Simulation summary

Be<sub>2</sub>Se<sub>3</sub>Zn (space group No. 9), electron carriers | r2SCAN+SOC | maximum PF/τ at 300 K with a Seebeck coefficient of at least 100 μV/K in magnitude: 7.8 ×10¹⁰ W/(m K² s)
PrAuSn (space group P63mc), electrons | HSE06 | highest power factor normalised by the relaxation time at 300 K: 11 ×10¹⁰ W/(m K² s) | highest power factor normalised by the relaxation time at 600 K: 23 ×10¹⁰ W/(m K² s) | highest power factor normalised by the relaxation time at 900 K: 27 ×10¹⁰ W/(m K² s)
chalcopyrite CaGeN<sub>2</sub>, free holes | r2SCAN+SOC | highest power factor normalised by the relaxation time at 300 K: 4.8 ×10¹⁰ W/(m K² s) | highest power factor normalised by the relaxation time at 600 K: 19 ×10¹⁰ W/(m K² s) | highest power factor normalised by the relaxation time at 900 K: 36 ×10¹⁰ W/(m K² s)
half-Heusler BiRhZr, free holes | HSE06+SOC | highest power factor normalised by the relaxation time at 300 K: 7.2 ×10¹⁰ W/(m K² s) | highest power factor normalised by the relaxation time at 600 K: 22 ×10¹⁰ W/(m K² s) | highest power factor normalised by the relaxation time at 900 K: 46 ×10¹⁰ W/(m K² s)